Simulation summary

amorphous SiO2 with 4.1 OH per nm², reaction O-[C4H12NSi]* + WF6 → O-WF5* + [C4H12NSi]F at a full inhibitor layer of bis(dimethylamino)dimethylsilane (bound by SiMe2(NMe2)2 + H* → SiC4H12N* + C2H7N; 2.1 per nm²), less one molecule per cell,, 1.45 nm² cell, gas at 10 Pa by transition-state theory on optB88-vdW//r²SCAN+rVV10 (remark: not checked against measurements; one patch of a glass that a learned potential made; the reference layer relaxed to a lower form; the slab has a lower form; with estimated vibrations) → log10 of the rate constant from the adsorbed state in s⁻¹ at 400 °C -4.5
a-InGaZnO4 at a low density of 4.75 g/cm³, O atom (bonded to 3 Ga and 1 Zn; 3.61 Å from the defect) at an O vacancy holding one H (charge +1; as H on metal; the missing O was bonded to 2 In and 1 Ga; nearest metals Ga at 1.8 Å, In at 2.3 Å, In at 2.4 Å, Ga at 3.3 Å and Zn at 3.4 Å) by HSE06 on r²SCAN geometries (remark: such values missed their lab check; a learned potential made the glass) → C_Q (e²qQ/h) of ¹⁷O -1.92 MHz